Relaxed structures from a DFT study of perovskite BaZrO3 with 1 Mg for Zr and 1 O vacancy in 8 formula units; lowest arrangement found, stress-free

They can include metastable forms, forms that only their symmetry keeps from distorting, and reference structures, such as a clean host or a free molecule. Many lattices were held, and may come from another functional. Learned potentials proposed many of the starting structures, and made any amorphous part.

A crystal, started in the perovskite structure (Ba8MgZr7O23), loosely relaxed in PBEsol with the lattice free:
{"group": "Pm", "cell": {"a": 8.311, "b": 8.337, "c": 8.353, "beta": 90.01}, "sites": [["Ba", "2c", 0.5001, 0.2493, 0.5096], ["Ba", "2c", 0.5007, 0.2486, 0.9918], ["Ba", "2c", 0.9955, 0.2478, 0.9935], ["Ba", "2c", 0.9992, 0.251, 0.5123], ["Mg", "1b", 0.2505, 0.5, 0.7316], ["O", "1a", 0.2292, 0, 0.4963], ["O", "1a", 0.2737, 0, 0.999], ["O", "1a", 0.4986, 0, 0.2744], ["O", "1a", 0.5006, 0, 0.7245], ["O", "1a", 0.731, 0, 0.9987], ["O", "1a", 0.7732, 0, 0.4997], ["O", "1a", 0.9981, 0, 0.7666], ["O", "1a", 0.9998, 0, 0.2271], ["O", "1b", 0, 0.5, 0.7507], ["O", "1b", 0.0044, 0.5, 0.2359], ["O", "1b", 0.2621, 0.5, 0.4955], ["O", "1b", 0.4937, 0.5, 0.2143], ["O", "1b", 0.4981, 0.5, 0.7711], ["O", "1b", 0.7385, 0.5, 0.4964], ["O", "1b", 0.7604, 0.5, 0.9989], ["O", "2c", 0.2481, 0.2506, 0.7614], ["O", "2c", 0.2487, 0.2553, 0.2248], ["O", "2c", 0.7482, 0.2505, 0.2514], ["O", "2c", 0.7487, 0.2487, 0.7446], ["Zr", "1a", 0.2492, 0, 0.2453], ["Zr", "1a", 0.2493, 0, 0.7517], ["Zr", "1a", 0.7491, 0, 0.7488], ["Zr", "1a", 0.7492, 0, 0.2517], ["Zr", "1b", 0.2509, 0.5, 0.2681], ["Zr", "1b", 0.7483, 0.5, 0.7513], ["Zr", "1b", 0.7484, 0.5, 0.2457]]}

A crystal, started in the perovskite structure (Ba8MgZr7O23), relaxed in PBEsol with the lattice free:
{"group": "Cm", "cell": {"a": 11.777, "b": 11.766, "c": 8.353, "beta": 90.0}, "sites": [["Ba", "2a", 0.0002, 0.5, 0.5164], ["Ba", "2a", 0.001, 0, 0.5122], ["Ba", "2a", 0.0012, 0, 0.9944], ["Ba", "2a", 0.0047, 0.5, 0.997], ["Ba", "4b", 0.252, 0.2505, 0.514], ["Ba", "4b", 0.2521, 0.2526, 0.9959], ["Mg", "2a", 0.2508, 0, 0.7348], ["O", "2a", 0.2342, 0.5, 0.5029], ["O", "2a", 0.2432, 0, 0.4987], ["O", "2a", 0.2656, 0.5, 0.0018], ["O", "4b", 0.0129, 0.254, 0.4995], ["O", "4b", 0.1269, 0.3743, 0.2363], ["O", "4b", 0.1275, 0.3754, 0.7641], ["O", "4b", 0.1276, 0.1249, 0.7713], ["O", "4b", 0.1296, 0.1225, 0.2209], ["O", "4b", 0.3744, 0.1222, 0.2353], ["O", "4b", 0.3762, 0.3758, 0.7324], ["O", "4b", 0.3768, 0.1243, 0.7574], ["O", "4b", 0.3771, 0.3749, 0.2721], ["O", "4b", 0.4888, 0.2555, 0.0021], ["Zr", "2a", 0.2506, 0, 0.2712], ["Zr", "2a", 0.2518, 0.5, 0.2549], ["Zr", "2a", 0.2519, 0.5, 0.752], ["Zr", "4b", 0.0019, 0.2498, 0.2486], ["Zr", "4b", 0.002, 0.2497, 0.7547]]}

A crystal, started in the perovskite structure (Ba8MgZr7O23), relaxed in r2SCAN+rVV10 with the lattice free:
{"group": "P4mm", "cell": {"a": 8.35, "c": 8.389}, "sites": [["Ba", "4d", 0.2477, 0.2477, 0.0046], ["Ba", "4d", 0.2498, 0.2498, 0.4867], ["Mg", "1b", 0.5, 0.5, 0.2662], ["O", "1a", 0, 0, 0.4972], ["O", "1a", 0, 0, 0.9983], ["O", "1b", 0.5, 0.5, 0.5009], ["O", "2c", 0, 0.5, 0.5004], ["O", "2c", 0, 0.5, 0.9979], ["O", "4e", 0, 0.2489, 0.2515], ["O", "4e", 0, 0.2506, 0.7457], ["O", "4f", 0.2514, 0.5, 0.236], ["O", "4f", 0.2554, 0.5, 0.7705], ["Zr", "1a", 0, 0, 0.2483], ["Zr", "1a", 0, 0, 0.7455], ["Zr", "1b", 0.5, 0.5, 0.728], ["Zr", "2c", 0, 0.5, 0.2455], ["Zr", "2c", 0, 0.5, 0.7513]]}

A crystal, started in the perovskite structure (Ba8MgZr7O23), relaxed in LDA with the lattice free:
{"group": "Cm", "cell": {"a": 11.687, "b": 11.669, "c": 8.281, "beta": 90.0}, "sites": [["Ba", "2a", 0.0018, 0, 0.512], ["Ba", "2a", 0.0018, 0, 0.994], ["Ba", "2a", 0.0043, 0.5, 0.9971], ["Ba", "2a", 0.4992, 0, 0.5165], ["Ba", "4b", 0.2521, 0.2501, 0.5138], ["Ba", "4b", 0.2522, 0.2524, 0.9958], ["Mg", "2a", 0.2508, 0, 0.7353], ["O", "2a", 0.2304, 0.5, 0.503], ["O", "2a", 0.2425, 0, 0.4994], ["O", "2a", 0.2685, 0.5, 0.002], ["O", "4b", 0.0149, 0.2553, 0.4998], ["O", "4b", 0.1271, 0.3741, 0.2328], ["O", "4b", 0.1275, 0.3753, 0.7674], ["O", "4b", 0.128, 0.1246, 0.7719], ["O", "4b", 0.1296, 0.1225, 0.2196], ["O", "4b", 0.3746, 0.1222, 0.2356], ["O", "4b", 0.3763, 0.3758, 0.7289], ["O", "4b", 0.3765, 0.1239, 0.7569], ["O", "4b", 0.3772, 0.3749, 0.2764], ["O", "4b", 0.4865, 0.2573, 0.002], ["Zr", "2a", 0.2506, 0, 0.271], ["Zr", "2a", 0.2518, 0.5, 0.255], ["Zr", "2a", 0.2519, 0.5, 0.7519], ["Zr", "4b", 0.002, 0.2496, 0.7546], ["Zr", "4b", 0.0021, 0.2497, 0.2487]]}
